{"compound": "Nb2Ga", "space_group": "P42/mnm", "method": "DFT-r2SCAN", "average QTAIM charge of Nb [e]": 0.39, "average QTAIM charge of Ga [e]": -0.78}
{"compound": "Mg3 Mn1 O4", "space_group": "Pm-3m", "method": "r2SCAN+U", "average QTAIM charge of Mg [e]": 1.75, "average QTAIM charge of Mn [e]": 1.46, "average QTAIM charge of O [e]": -1.68}